Simulation summary

monoclinic ZrO2 [P21/c]; r2SCAN; E_f: -3.74 eV per atom; vs measured: formation enthalpy -1080 kJ/mol (monoclinic, 298 K)
ZnGaSnSb3 [Imm2]; r2SCAN; calculated density: 5.58 g/cm³; formation energy ΔEcp relative to the most competing phases: 31 meV per atom; cohesive energy Ec: 2.64 eV per atom; total density of states (TDOS) at EF: 0.00 per eV per atom
Sb2SeCl [R-3m, rhombohedral]; r2SCAN+rVV10; modulus of rigidity: 14 GPa; Young's modulus: 35 GPa
Ti3GeO8 [Immm]; r2SCAN+rVV10; volume per atom: 10.1 A^3/atom
HfTaB4 [P6/mmm, hexagonal]; the Boltzmann equation for a metal (on r2SCAN's electron-phonon coupling, with PBEsol's spin-orbit correction); electron MFP at room temperature (r²SCAN, incl. SOC correction if any): 14.0 nm; resistivity due to electron-phonon scattering at room temperature: 6.83 μΩ cm; electrical resistivity of a square nanowire 8 nm wide at room temperature (r2SCAN, with any SOC correction): 16.7 μΩ cm; r2SCAN Drude scattering time τ of electrons at room temperature, including any SOC correction: 13.3 fs; ratio of worst-direction to best-direction resistivity in r2SCAN, after any SOC correction: 1.18; phonon-limited resistivity at room temperature along the most conductive direction (r2SCAN, with any spin-orbit correction): 6.47 μΩ cm
Sc3Cu [Pnma, orthorhombic], (101)-oriented surface; r2SCAN; specific surface energy: 1.52 J m-2
HfIrSi [Pnma, orthorhombic]; r2SCAN; α²F-weighted log-average phonon energy from r2SCAN: 14.1 meV; r2SCAN London penetration depth λL in the clean limit: 95 nm; ξ0 (clean limit, r2SCAN): 30 nm; spread of SC gap Δ(k) over the FS, r2SCAN: 23 %; λ⟨ω²⟩ (r2SCAN): 336 meV²
PSe2 [P21]; strained cells' stresses (r2SCAN+rVV10); P-wave modulus M as provided to AMSET: 28 GPa